## oxygen vacancy in amorphous In–Zn–O (In:Zn = 1:2), 156-atom model no. 4
HSE06 results
remark: a learned potential made the glass; not checked against measurements; the RPA puts such levels lower in energy
transition level below conduction band (+2/0, between each charge's most stable site): -0.55 eV

## one F atom replacing one O atom in amorphous In-Ga-Zn oxide (In:Ga:Zn atomic ratio 3:1:1), mean across sites
HSE06 results
remark: a learned potential made the glass; not checked against measurements; some sites trap no further electrons; some of its traps are shallow in r2SCAN, and may ionise in a larger cell
transition level below conduction band (+1/-1): -1.07 eV

## H interstitial in amorphous In-Ga-O (In:Ga = 1:5), 180-atom model no. 1
HISS results
remark: a learned potential made the glass; not checked against measurements
transition level below conduction band (+1/-1, between each charge's most stable site, counting only the hydride at -1): -0.12 eV
transition level below conduction band (+1/-1, between each charge's most stable site): -0.07 eV

## H_i in amorphous InGaZnO₄ with a low mass density of 4.75 g/cm³, 168-atom model no. 5
DD-PBE0 results
remark: a learned potential made the glass; not checked against measurements
transition level below conduction band (+1/-1, between each charge's most stable site, counting only the hydride at -1): 0.16 eV
transition level below conduction band (+1/-1, between each charge's most stable site): 0.27 eV